When Cr substituting for V in WVS2Te2 in P-6m2 (1 in 4) is calculated with PBE+D3(BJ), the N(E) within ~0.4 eV of EF is 0.411 states/eV per atom, the spin polarization around the Fermi energy is -29.43 %, the total spin moment per cell is 2.734 μB and the largest on-site spin moment is 1.207 μB.
We ran revTPSS on Si7C in C2/m and found that its N(E) within ~0.4 eV of EF is 0.099 states/eV per atom.
When Sn4SiGe5 in R3m is calculated with PBEsol, the N(E) within ~0.4 eV of EF is 0.140 states/eV per atom.
We ran LDA on S_{N} in ZrNbCN in R3m (14.3% S doping) and found that its N(E) within ~0.4 eV of EF is 0.331 states/eV per atom.
We ran PBEsol on TiTa3Mo4 in Cmm2 and found that its N(E) within ~0.4 eV of EF is 0.873 states/eV per atom.
We ran LAK on Al_{Ge} (next to 4 Ge) in ordered Ge0.75Sn0.25 in P-4m2 (8.33% Al doping) and found that its N(E) within ~0.4 eV of EF is 0.198 states/eV per atom.
We ran vdW-DF-C09 on Sc_{Zr} in ordered Hf0.5Zr0.5N in P-6m2 (1 out of 9) and found that its N(E) within ~0.4 eV of EF is 0.252 states/eV per atom.
We ran PBEsol on MgY2 in R32 and found that its N(E) within ~0.4 eV of EF is 1.297 states/eV per atom.
When Ni_{Co} (site 1 of 3) in Co5Pd2 in R-3m (20% Ni doping) is calculated with PW91, the N(E) within ~0.4 eV of EF is 1.211 states/eV per atom, the spin polarization around the Fermi energy is -67.87 %, the total spin moment per cell is 8.246 μB and the largest on-site spin moment is 1.801 μB.
When a neutral Ti-on-Nb antisite in TiNbCo4 in F-43m (24-atom cell) is calculated with PBEsol, the N(E) within ~0.4 eV of EF is 1.403 states/eV per atom.
When V_{Cu}^0 in CuAl7 in P2/m (periodic cell with 32 atoms) is calculated with PBEsol, the N(E) within ~0.4 eV of EF is 0.387 states/eV per atom.
We ran PBEsol on Sn_{Sb} (next to 6 Sb) in BiSb3 in R3m (1 out of 21) and found that its N(E) within ~0.4 eV of EF is 0.249 states/eV per atom.
When O_{N} (next to 3 Nb and 3 Ta) in Ta2NbN3 in P-6m2 (1 out of 12) is calculated with PBE, the N(E) within ~0.4 eV of EF is 0.110 states/eV per atom.
When W_{Nb} in NbMoB4 in P6/mmm (1 out of 4) is calculated with PBEsol, the N(E) within ~0.4 eV of EF is 0.411 states/eV per atom.
When N_{O} (next to 1 Nb and 2 W) in WNbO4 in Cmmm (6.25% N doping) is calculated with PBEsol (remark: doubtful: the cells may differ in a second way, such as a distortion that only some of them made, so their differences needn't come from the stated change), the N(E) within ~0.4 eV of EF is 0.397 states/eV per atom.
When V_{N}^0 in antiperovskite La3InN in Pm-3m (periodic cell with 40 atoms) is calculated with PBEsol, the N(E) within ~0.4 eV of EF is 0.656 states/eV per atom.
When CuS in Cmcm is calculated with PBE, the N(E) within ~0.4 eV of EF is 0.304 states/eV per atom.
When Se_{S}^0 (next to 3 Ta) in TaMoS2Se2 in P3m1 (periodic cell with 24 atoms) is calculated with PBE+D3(BJ) (remark: doubtful), the N(E) within ~0.4 eV of EF is 0.350 states/eV per atom.
We ran PBE on P substituting for Si (site 4 of 4) in SiSn in P1 (1 in 16) (remark: doubtful) and found that its N(E) within ~0.4 eV of EF is 0.152 states/eV per atom.
When V_{Nb}^0 in Nb2MoN3 in P-6m2 (periodic cell with 24 atoms) is calculated with LDA (remark: doubtful), the N(E) within ~0.4 eV of EF is 0.355 states/eV per atom.
We ran LDA on Al_{Pb} (6-fold site) in shandite-type Rh3Pb2Se2 (1 out of 8) and found that its N(E) within ~0.4 eV of EF is 0.470 states/eV per atom.
When N_{i}^0 in TaWCo6 in P-6m2 (periodic cell with 24 atoms) is calculated with PBEsol, the N(E) within ~0.4 eV of EF is 0.887 states/eV per atom, the spin polarization around the Fermi energy is -5.24 %, the total spin moment per cell is 3.794 μB and the largest on-site spin moment is 0.294 μB.
When Pd substituting for Rh in Zr2Rh in I4/mcm (1 in 8) is calculated with LDA, the N(E) within ~0.4 eV of EF is 1.270 states/eV per atom.
We ran r²SCAN on O_{N} (next to 3 Hf and 3 Ti) in HfTiVN3 in P3m1 (8.33% O doping) and found that its N(E) within ~0.4 eV of EF is 0.488 states/eV per atom.